Simulation summary

Task: estimate the r2SCAN result for Mg2VPd8 (space group C2/m).
Answer: states at the Fermi level 0.55 per eV per atom

Task: estimate the r2SCAN result for Ba2Sr3Ga4 (space group P21/c).
Answer: states at the Fermi level 0.64 per eV per atom

Q: What does r2SCAN give for BaPd3In5 (space group Cmcm)?
A: The states at the Fermi level is 0.42 per eV per atom.

Task: estimate the r2SCAN result for Mg3NiIn (space group C2/m).
Answer: states at the Fermi level 0.34 per eV per atom